Compound & Symmetry & System & Method & Remark & Result & measured \\
\hline
tetragonal LiIn$_{2}$SbTe$_{2}$ & I-4m2, #119 & - & TM & - & electron effective mass 0.09 m_e & - \\
triclinic CaCd$_{2}$Al$_{2}$Se$_{6}$ (calcium cadmium aluminum selenide) & P1, #1 & - & r2SCAN & - & electron effective mass 0.25 m_e & - \\
Heusler MnPd$_{2}$Ge & - & - & r2SCAN & - & density 9.547 g/cm³; mean distance to the nearest neighbour 2.679 Å; lattice constant a 6.187 Å; mean distance from the Ge site to its 8 nearest neighbours 2.679 Å & a = 6.174 Å (L21, 298 K) \\
rhombohedral Cs$_{2}$Rb$_{2}$BeAsP & R3m, #160 & (0001) in-plane biaxial strain of +2.25% & PBEsol & doubtful & static dielectric constant 9.6 & - \\
LuVO4 & P2/c & - & PBEsol & - & calculated smallest direct gap 1.963 eV & LuVO4 (I41/amd): band gap = 3.8 eV (single crystal) \\
SnSiGe2 & R3m & at 1 GPa & GFN1-xTB (tight binding) & - & volume 25.0 Å³/atom & - \\
tetragonal AlB$_{2}$N$_{3}$ & I-4m2, #119 & - & PBE0-1/3 & - & calculated band gap 6.05 eV & - \\
orthorhombic intermetallic Ta$_{7}$Mo & Cmmm, #65 & (010) in-plane biaxial strain of -0.8% & TPSS & - & density of states within about 0.2 eV of the Fermi level 1.178 states/eV per atom & - \\
cubic intermetallic NiCu$_{4}$Sn & F-43m, #216 & - & HSEsol & - & lowest optical phonon at the zone centre (negative if imaginary) 13.45 cm⁻¹ & - \\
tetragonal Sr$_{2}$Si$_{3}$Al$_{5}$ & P-4m2, #115 & - & optB88-vdW & doubtful: it includes the strain energy of another functional's geometry & formation energy -0.23 eV/atom & - \\
cubic intermetallic Zr$_{3}$Rh & Pm-3n, #223 & - & r2SCAN+SOC & - & formation energy -0.34 eV/atom & - \\
monoclinic intermetallic Zr$_{2}$Co$_{2}$Ag & C2/m, #12 & - & r2SCAN & doubtful: two programs disagree under PBEsol & largest spin moment on one atom 0.929 μB & - \\
trigonal MgZn$_{7}$O$_{8}$ (magnesium zinc oxide) & P3m1, #156 & - & PBEsol & - & volume 11.8 Å³/atom & - \\
tetragonal CaZnGeH & P4/nmm, #129 & - & BEEF-vdW & doubtful: it relaxed to a cell whose proportions differ from the given one's by over 8% & density of states within about 0.2 eV of the Fermi level 0.266 states/eV per atom & - \\
tetragonal intermetallic Rh$_{2}$CuAl & P4mm, #99 & - & HISS & - & calculated band gap 0.00 eV & - \\
V2Te & I4/mmm & - & HSE06 & - & calculated band gap 0.00 eV & - \\
HfCuSiP & P4/nmm & - & r2SCAN & - & resistivity from phonons at 300 K (in the basal plane) 11.09 μΩ cm; resistivity from phonons at 300 K (along c) 38.73 μΩ cm; electron-phonon coupling constant λ 0.167; electrons' mean free path at 300 K 21.39 nm & - \\
hexagonal intermetallic BaPd$_{3}$Au$_{2}$ & P6/mmm, #191 & - & SCAN & doubtful: it includes the strain energy of another functional's geometry & formation energy -0.56 eV/atom & - \\
AuGeBi & P3m1 & - & r2SCAN & - & density of states within about 0.2 eV of the Fermi level 0.432 states/eV per atom; mean Fermi velocity 10.36 10⁵ m/s & - \\
orthorhombic Zn$_{2}$HfO$_{4}$ (zinc hafnium oxide) & Imma, #74 & - & PET-MAD-S 1.6 (machine-learned potential) & - & shear modulus (Hill average) 62.84 GPa; Young's modulus (Hill average) 166.6 GPa; Poisson's ratio (Hill average) 0.325; longitudinal speed of sound in a polycrystal 5.659 km/s; transverse speed of sound in a polycrystal 2.880 km/s; elastic Debye temperature 423.4 K & - \\
tetragonal CdMnP (cadmium manganese phosphide) & P4/nmm, #129 & - & r2SCAN & - & formation energy -0.24 eV/atom & - \\
tetragonal intermetallic MoCu$_{2}$Ni & P4/mmm, #123 & - & PBEsol & without LO-TO splitting & highest zone-center phonon 236 cm-1 & - \\
orthorhombic intermetallic W$_{2}$RuNi & Pmm2, #25 & uniaxial strain ε = -1% along [001] & r2SCAN-L & - & volume 14.1 Å³/atom & - \\
PbGe2Si5 & I-42m & - & HSE06 & without LO-TO splitting & highest zone-center phonon 495 cm-1 & - \\
Ce4Mn4Si3Ge & I4mm & - & PBEsol & - & density 7.183 g/cm³; mean distance to the nearest neighbour 2.518 Å; lattice constant a 5.819 Å; lattice constant c 12.80 Å; mean distance from Si to its 4 nearest neighbours 2.357 Å; mean distance from Ge to its 4 nearest neighbours 2.421 Å & - \\
CdHgS2 & I-42d & +0.5% biaxial strain in the (100) plane & Stillinger-Weber (force field) & - & energy relative to the unstrained cell 0.392 meV/atom; mean in-plane stress, positive in tension 0.495 GPa & - \\
cubic intermetallic YScCuNi & F-43m, #216 & - & SevenNet-l3i5 (machine-learned potential) & - & bulk modulus 95 GPa & - \\
trigonal MgBeAsH & P3m1, #156 & lattice parameters set to MgBePH values & HSE06 & - & density of states within about 0.2 eV of the Fermi level 0.028 states/eV per atom & - \\
wurtzite GaN & - & [0001]–[1-100] shear strain: +1.5% & LDA & - & energy relative to the unstrained cell 0.737 meV/atom; shear stress 1.359 GPa & - \\
tetragonal ScPd$_{2}$Sb (scandium palladium antimonide) & I4/mmm, #139 & - & PET-MAD-S 1.6 (machine-learned potential) & - & volume 17.7 Å³/atom & - \\
K2CdSnBr6 & R3 & - & PBEsol & - & calculated smallest direct gap 2.165 eV & - \\
monoclinic Zn$_{4}$Sn$_{2}$TeSe$_{5}$ & C2/m, #12 & - & HSE06 & - & volume 22.4 Å³/atom & - \\